{"formula": "CuCd2GaTe4", "sg": "I-42m, No. 121", "case": "T = 300 K", "xc": "r²SCAN+rVV10", "cutoff frequency for 50% of the phonon heat transport [cm^-1]": 27, "cutoff frequency for 90% of the phonon heat transport [cm^-1]": 72}
{"formula": "2H delafossite cuprous chromite", "case": "T = 600 K", "xc": "r²SCAN+U", "cutoff frequency for 50% of the phonon heat transport [cm^-1]": 111, "cutoff frequency for 90% of the phonon heat transport [cm^-1]": 264}
{"formula": "Tm(SO4)(OH)", "sg": "P21/c, No. 14", "case": "T = 600 K", "xc": "r²SCAN", "cutoff frequency for 50% of the phonon heat transport [cm^-1]": 47, "cutoff frequency for 90% of the phonon heat transport [cm^-1]": 193}
{"formula": "MnFeGe", "sg": "P-3m1, No. 164", "case": "T = 300 K", "xc": "r²SCAN", "cutoff frequency for 50% of the phonon heat transport [cm^-1]": 76, "cutoff frequency for 90% of the phonon heat transport [cm^-1]": 196}
{"formula": "zircon-type holmium orthophosphate", "case": "T = 600 K", "xc": "r²SCAN", "cutoff frequency for 50% of the phonon heat transport [cm^-1]": 73, "cutoff frequency for 90% of the phonon heat transport [cm^-1]": 174}
{"formula": "Cu3Nb2O8", "sg": "P-1", "case": "at 300 K", "xc": "r²SCAN", "cutoff frequency for 50% of the phonon heat transport [cm^-1]": 63, "cutoff frequency for 90% of the phonon heat transport [cm^-1]": 189}
{"formula": "BaMgSbF", "sg": "P4/nmm", "case": "at 300 K", "xc": "r²SCAN+rVV10", "cutoff frequency for 50% of the phonon heat transport [cm^-1]": 49, "cutoff frequency for 90% of the phonon heat transport [cm^-1]": 114}
{"formula": "lanthanum indate", "sg": "P21/m, No. 11", "case": "T = 600 K", "xc": "r²SCAN", "cutoff frequency for 50% of the phonon heat transport [cm^-1]": 52, "cutoff frequency for 90% of the phonon heat transport [cm^-1]": 170}